Simulation summary

hydroxyl-covered monoclinic ZrO2(-111) with a bridging OH density of 4.5 × 10¹⁴ cm⁻², Cl atom (bonded to Ta) of intact adsorbed TaCl5, areal coverage of 0.75 per square nanometer | r2SCAN+rVV10 (remark: a bond of the surface opens) | r(Cl-Ta): 2.35 angstrom | z coordinate relative to the highest non-hydrogen atom of the slab without adsorbate: 4.0 angstrom
the reaction ZrCpCl3* + Al(CH3)2Cl* → ZrCpCl2* + Al(CH3)2Cl2* on Al-terminated D023-ZrAl3(110) | r2SCAN+rVV10//rev-vdW-DF2 (remark: the same calculation in rev-vdW-DF2 missed its lab check; further bonds break past the saddle) | activation energy relative to the separately adsorbed reactants: 0.99 eV
amorphous In-Zn oxide (In:Zn = 1:1), In atom (bonded to 5 O; to 6 O without the defect; 2.06 Å from the defect) at an O vacancy (charge 0; the missing O was bonded to 2 In and 2 Zn; nearest metals Zn at 1.7 Å, In at 1.8 Å, In at 2.1 Å, Zn at 2.3 Å and Zn at 3.0 Å) | r2SCAN meta-GGA (remark: not checked against measurements; a learned potential made the glass; with the core hole its sign may differ) | initial-state In 1s core-level binding energy shift relative to the In average in the defect-free film: -0.01 eV | change in the atom's initial-state In 1s binding energy on introducing the defect: 0.39 eV
amorphous indium gallium zinc oxide (In:Ga:Zn = 5:1:6 in atomic ratio) with interstitial chlorine, at a site where it rests at charge -1 as a chloride ion, with Cl bonded to Zn at 2.42 Å, Ga at 2.63 Å, Zn at 2.79 Å, In at 2.84 Å, Fermi level at the conduction band minimum, against ½Cl2 | HSE06 hybrid DFT (remark: a learned potential made the glass; not checked against measurements; one site in one model) | defect formation energy, q = -1: -0.86 eV
hydroxylated α-cristobalite SiO2(101) with 4.9 single silanols per nm², reaction O-Sb(OEt)2* + H2O + H2O → O-Sb(OH)(OEt)* + EtOH + H2O (co-reactant's ligand exchange; following O-H* + Sb(OEt)3 → O-Sb(OEt)2* + EtOH; the grafted Sb is bonded to one O of the surface), periodic surface cell, 1.63 nm² | r2SCAN+rVV10 (remark: this method missed its lab check on barriers) | transition-state energy relative to the adsorbed state: 0.77 eV | apparent activation energy (TS relative to the separated reactants): -0.61 eV | ΔE‡_rev (adsorbed products): 0.11 eV | effective energy barrier including the desorption step (largest climb from any state to any later state): 1.62 eV
(0001)-oriented wurtzite Al0.67Sc0.33N between shorted (110)-oriented tungsten electrodes, 8 cation planes thick, ordered alloy with zigzag chains of the rarer cation, bcc W strained to fit the film, abrupt single-domain model, with 1/3 N added for each outermost cation at its top interface, polarized away from the top interface, at the interface that the polarization points toward | r2SCAN+rVV10 (remark: not checked against measurements) | interfacial Sc–W contact density (Sc in the film, W in the electrode): 16.9 per nm² | closest Sc(film)···W(electrode) contact: 2.80 angstrom | average length of interfacial contacts between Sc atoms of the film and W atoms of the electrode: 3.49 angstrom
reactant complex of the gas-phase oxidative addition Ir(MeCp) + Cl2 → Ir(MeCp)Cl2, triplet state | ωB97X-D3(BJ) | entropy change from the isolated reactants at 298 K and 1 bar: -120.3 J/(mol K) | net Hirshfeld charge on the first reactant moiety: 0.00 e | integrated spin density on the atoms of reactant 1: 1.98
O interstitial near the HfO2–Si(001) interface, 0.9 Å into the amorphous HfO2 from interface 2, the lower (001) face of Si against HfO2, bonded to 1 Hf + 1 Si at charge 0, bonded to 1 Hf + 1 Si at charge -2 | HSE06 hybrid DFT (remark: one site in one model; the defect moves or rebonds away from this site) | net spin moment of the cell at charge 0: 0.00 Bohr magnetons | shortest bond length of the O atom, to Si, charge state 0: 1.591 angstrom | q_IAO(O), charge state 0: -0.85 e